Calculated properties

At the LAK on r²SCAN geometries level, a Ga atom (with a share of the trapped electrons; neighbours O at 1.93, 1.93 and 1.96 Å; nearest metal Zn at 2.38 Å; 4.32 Å from the defect) at interstitial H (charge -1; as a hydroxyl; nearest metals Ga at 2.3 Å, Zn at 2.4 Å, Zn at 2.6 Å, Zn at 2.7 Å and Zn at 2.9 Å) in amorphous Ga-Zn oxide (Ga:Zn = 1:1) (remark: such values missed their lab check; a learned potential made the glass; metals trap two of the electrons) shows a quadrupole coupling C_Q of ⁷¹Ga of -26.7 MHz and a field-gradient asymmetry η of 0.69. According to a collision-limit estimate on PBE0-D3(BJ), the gas-phase reaction LaCp2(iBu) → LaCp2 + iBu (remark: not checked against measurements) has a log10 of an upper bound on the high-pressure rate constant in s⁻¹ (200 °C) of -7.2, a log10 of an upper bound on the high-pressure rate constant in s⁻¹ (300 °C) of -2.4 and a log10 of an upper bound on the high-pressure rate constant in s⁻¹ (400 °C) of 1.1. According to r²SCAN ΔSCF on r²SCAN+rVV10 geometries, a C atom (in C8H19MoN2S; bonded to N and 3 C; one of 2 alike) of the adsorbed product of the step O-Mo(NtBu)2(NMe2)* + H2S → O-Mo(NtBu)2(SH)* + HNMe2 (earlier: Mo(NtBu)2(NMe2)2 binds at O-H and loses NMe2 as HNMe2) on (101) face of alpha-cristobalite SiO2 carrying 4.9 hydroxyls per square nanometre as single silanols (coverage 0.61 × 10¹⁴ cm⁻²) (remark: its lab check passed, but had no case like this; the product may have lower forms) has a core-level C 1s binding energy (from the vacuum level of the adsorbate-free surface, calibrated to one measured line) of 291.31 eV. At the binary-encounter-Bethe (BEB) theory on G0W0 levels//ωB97X-D3(BJ) level, gaseous BHI2 (name: diiodoborane) (remark: not checked against measurements) shows an electron-impact ionization rate coefficient (Maxwellian electrons, kT = 2 eV) of 6.3e-16 m³/s, an electron-impact ionization rate coefficient (Maxwellian electrons, kT = 3 eV) of 4.7e-15 m³/s, an electron-impact ionization rate coefficient (Maxwellian electrons, kT = 5 eV) of 2.7e-14 m³/s and an electron-impact ionization rate coefficient (Maxwellian electrons, kT = 10 eV) of 1.2e-13 m³/s. According to HSE06 on r²SCAN geometries, an O atom (bonded to 2 Ga and 2 Zn; 2.49 Å from the defect) at an O vacancy (charge 0; the missing O was bonded to 2 Ga and 1 Zn; nearest metals Ga at 1.3 Å, Ga at 1.5 Å, Zn at 3.1 Å, Ga at 3.9 Å and In at 3.9 Å) in InGaZnO4 (amorphous, low density, 5.24 g/cm³) (remark: such values missed their lab check; a learned potential made the glass) has a quadrupole coupling C_Q of ¹⁷O of -3.10 MHz. At the r²SCAN with HSE06 band edges level, substitutional Ta on the Al site (Ta_Al) in luzonite AlGa3As4 (P-43m) (alloy with ordered site occupancies) (remark: spin-orbit coupling matters here, and is left out; less sure for a partly filled d or f shell) shows a transition level above valence band (+2/+1) of 0.31 eV, a transition level below conduction band (+2/+1) of 1.36 eV, a transition level above valence band (+1/0) of 0.67 eV and a transition level below conduction band (+1/0) of 1.01 eV. According to LAK on r²SCAN+rVV10 geometries, Tc-substituted 2H-WS2 (P63/mmc, 4.17% of W replaced, N_Tc = 7.7×10²⁰ cm⁻³) (bulk layered material, dopants in the neutral charge state, periodically repeated, pristine-host r2SCAN+rVV10 cell, C2v (mm2) point symmetry at the dopant site, without SOC) (remark: not checked against measurements; another form is close in energy, and other methods may prefer it) has an energy of the conduction valley at 0.25 of the way from K to H relative to the band edge (undoped host) of 0.164 eV. At the PBE0-D3(BJ)/SMD//B3LYP-D4 level, cleavage of the Si–O bond in Si(CH3)(OH)2-OSi(OH)3, a molecular model of low-k organosilicate glass, by aqueous H3PO4 + H3O⁺ (3 additional explicit water molecules, 1 M preassociated etchant, associative pathway) (remark: this method missed its lab check) shows a Gibbs energy of the product complex relative to the separated reactants (25 °C) of 21.2 kJ/mol. At the PBEsol on r²SCAN geometries level, substitutional Pd on the Al site (Pd_Al) in AlSc (Pm-3m) (rich limits from the elemental reference phases or the onset of spontaneous vacancy formation, neglecting secondary compound phases) (remark: not checked against measurements) shows a solution energy (Sc-rich, Pd from bulk Pd) of -1.51 eV and a solution energy (Al-rich, Pd from bulk Pd) of -0.58 eV. According to HSE06 on r²SCAN geometries, an O atom (bonded to 2 In and 1 Ga; 3.09 Å from the defect) at interstitial H (charge -1; as a hydroxyl; nearest metals Ga at 2.4 Å, In at 2.8 Å, Ga at 2.9 Å, Ga at 3.1 Å and Ga at 3.4 Å) in amorphous In-Ga-O with In:Ga = 1:2 (remark: such values missed their lab check; a learned potential made the glass; metals trap two of the electrons, and in HSE06 such forms are almost never as stable as charge +1) has a quadrupole coupling C_Q of ¹⁷O of 6.49 MHz. At the r²SCAN+rVV10 level, a wurtzite AlN(0001) capacitor with short-circuited Pt(111) electrodes (8 cation planes thick, fcc Pt strained to fit the film, abrupt single-domain model, with 1 N removed and 1 O added for each outermost cation at its top interface, polarized away from the top interface) (remark: the same calculation in HSE06 missed its lab check; an electrode reconstructed) shows an electron barrier (interface that the polarization points away from) of 2.78 eV, an electron barrier (interface that the polarization points toward) of 3.48 eV, a hole barrier (interface that the polarization points away from) of 2.17 eV and a hole barrier (interface that the polarization points toward) of 1.47 eV. According to binary-encounter-Bethe (BEB) theory on G0W0 levels//ωB97X-D3(BJ), gaseous Se(OH)(OtBu) (name: (tert-butoxo)(hydroxo)selenium) (remark: not checked against measurements) has an electron energy at the peak of the ionization cross section of 76 eV. According to r²SCAN+rVV10//rev-vdW-DF2, CH3CH2CH on Ir(100) (remark: the same calculation in rev-vdW-DF2 missed its lab check) has a formation energy (against CH4(g) and H2(g)) of 1.38 eV. According to HSE06 ΔSCF, a Si atom (bonded to 4 Si at 2.33 to 2.37 Å; 3.3 Å from the defect's centre; 7.0 Å into the Si from the interface) at interstitial H (charge +1; 9.0 Å into the Si from the interface) in a stack of SiO2/Si(111) (remark: atoms' shifts narrowly missed their lab check; one small model of the interface; the frozen core made Si's shifts 12% too large in test molecules) has a core-level Si 2p binding-energy shift (relative to the mean line inside the Si without the defect) of 0.49 eV. According to r²SCAN molecular dynamics, the recoil ejection of Al from the surface of initially clean Al(110) with 6.7 Cl atoms added per nm² (kick along the outward normal to the Al atom, which has 7 Al-Al and 2 Al-Cl bonds to the surface and lies 2.08 Å below the highest atom, 0.90 nm² cell at 0 K, one trajectory after a recoil of 8.192 eV, the departing fragment being the kicked atoms with any ligands that hung on them, less any that have broken away) has a magnetic moment within the departing fragment's atomic spheres (at 7.15 fs) of 0.00 μB, a magnetic moment within the departing fragment's atomic spheres (at 15.41 fs) of 0.00 μB, a magnetic moment within the departing fragment's atomic spheres (at 28.81 fs) of 0.00 μB, a magnetic moment within the departing fragment's atomic spheres (at 56.86 fs) of 0.00 μB, a magnetic moment within the departing fragment's atomic spheres (at 92.4 fs) of 0.00 μB and a magnetic moment within the departing fragment's atomic spheres (at 119.67 fs) of 0.00 μB. According to rev-vdW-DF2, N absorbed interstitially just under the (100) surface of Mo (N coverage 5.0 atoms/nm² (4 per cell), most weakly bound atom at its most stable site 2.15–4.3 Å below the surface, the rest staying adsorbed) has a height of N above the clean surface's top atoms of -2.79 Å, a distance from N to the nearest Mo of 1.98 Å, a distance from N to the nearest other N of the layer of 5.60 Å and a Bader charge of N of -1.43 e. According to rev-vdW-DF2, Cl atom transfer from adsorbed AlClF2 to the Al-terminated NiAl(100) surface, leaving AlF2* (remark: this method puts whole depositions too far uphill) has a reaction energy (each species adsorbed separately) of 0.01 eV. According to r²SCAN+rVV10, the band of the umbrella of SiH3 bonded to Ge (one mode per cell) at the reacting site after the step SiH3CH3(g) → SiH3* + CH3* (at the two atoms of one dimer (bare Si and bare Ge)) on H/Si(001)-(2×1) (fully covered apart from the reacting sites) (A_cell = 2.4 nm²) (remark: the product may have lower forms) has a harmonic wavenumber of 857 cm-1 and a harmonic wavenumber with D in place of H of 632 cm-1. At the r²SCAN level, InSb (F-43m) (shear plane (111), shear direction [11-2], remaining stresses zero) shows a distance between the In-Sb neighbours that the load stretches most (at 38.5% shear strain) of 2.914 Å. According to r²SCAN, Y on Ta's site in amorphous Ta50Si20N30 (mean over sites) (remark: not checked against measurements; a learned potential made the glass) has a substitution energy (against bulk Y and bulk Ta) of -0.19 eV. According to r²SCAN+rVV10, ZrCp(NMe2)3 adsorbed on Ge(100)-(2×1), with one H on each dimer atom (coverage 0.78 per nm², reacted: ZrC11H24N3 (with H from the surface, on Ge)) (remark: not checked against measurements; other products may be lower) has a reactive adsorption energy from the gas (negative if exothermic) of -1.01 eV. According to LAK on r²SCAN geometries, an O atom (bonded to 3 Ga; 2.73 Å from the defect) at an O vacancy (charge +2; the missing O was bonded to 2 Ga and 1 Zn; nearest metals Ga at 1.9 Å, Zn at 2.1 Å, Ga at 2.6 Å, Ga at 3.4 Å and Ga at 3.4 Å) in amorphous In-Ga-Zn oxide (In:Ga:Zn = 1:4:1) (remark: such values missed their lab check; a learned potential made the glass; includes a lasting rearrangement of the glass) has a quadrupole coupling C_Q of ¹⁷O of 5.35 MHz. At the HSE06 level, interstitial H near the interface of SiO2 on the polar faces of Al0.25Ga0.75N (depth 3.6 Å in amorphous SiO2 from interface 2 (N-polar (000-1) Al0.25Ga0.75N/a-SiO2), q = +1: bonded to 1 O, q = -1: bonded to 1 Ga) (remark: one site in one model; includes a wider rearrangement of the stack; this method missed its lab check) shows a transition level above valence band of Al0.25Ga0.75N (+1/-1) of 3.38 eV, a transition level below conduction band of Al0.25Ga0.75N (+1/-1) of 0.34 eV, a transition level above valence band of amorphous SiO2 (+1/-1) of 4.22 eV and a transition level below conduction band of amorphous SiO2 (+1/-1) of 3.25 eV. According to rev-vdW-DF2, substrate-free 1L h-BN with one adsorbed Zr atom (remark: the electrons may not be bound; the conduction band edge is a weakly bound state; such values missed their lab check) has a transition level below conduction band (0/-1) of 0.16 eV.